First-principles data

one Se atom on a free-standing h-BN sheet, one layer thick, with a 21.8° tilt boundary of pentagonal and heptagonal rings containing B–B bonds, at the permeation transition state, relaxed defect with two inequivalent sides, one labeled upper by r2SCAN+rVV10 (remark: bonds of the sheet break open; within the noise) -> 3rd highest guest frequency from a partial Hessian with the sheet frozen, negative if imaginary -85 cm^-1